{"compound": "clean Cu(100)", "system": "ordered monolayer of the phosphonic acid C6H7O3P (R-PO(OH)2 → RPO3H* + ½ H2, R = phenyl), 4.51 molecules per square nanometre, with 2 in the computational cell", "method": "optB88-vdW on rev-vdW-DF2 geometries", "remark": "not checked against measurements; noisy by about 0.05 eV", "bare-surface work function Φ_0 [eV]": 4.83}